Computed values

compound; system; functional; remark; net charge on the reacting O atom from Bader analysis of the transition state [e]; net charge on the reacting H atom from Bader analysis of the transition state [e]; net charge on the reacting In atom from Bader analysis of the transition state [e]; net charge on the reacting C atom from Bader analysis of the transition state [e]
α-cristobalite SiO2(101) with a single-silanol density of 4.9 nm⁻²; "reaction Y-O-H* + InMe3 → Y-O-InMe2* + CH4 (next cycle's ligand exchange; following O-H* + YCp3 → O-Y(C5H5)2* + CpH and then O-Y(C5H5)2* + H2O → O-Y(C5H5)(OH)* + CpH and then O-Y(C5H5)(OH)* + H2O → O-Y(OH)2* + CpH; the grafted Y is bonded to three O and one OH of the surface), 1.63 nm² cell"; r²SCAN+rVV10; "a surface group had already gained or lost an atom, unlike in the equation; the reference surface relaxed to a lower form; the starting fragment isn't quite the equation's; charges from the smooth valence density"; -1.32; 0.45; 1.42; -0.34